Simulation summary

| compound | system | functional | remark | PL FWHM (0 K, electron capture, initial charge +3) [eV] | PL band width W(0 K) for hole capture by the +2 state [eV] |
|---|---|---|---|---|---|
| sapphire (Al₂O₃) | fluorine–vacancy complex (F_{O}–V_{O}), total spin moment of 0 μB in the +3 charge state and 1 μB in the +2 charge state, with a metastable structure in the +2 charge state | DD-r2SCAN | the pair isn't bound at some charges; such values missed their lab check | 0.77 | 0.80 |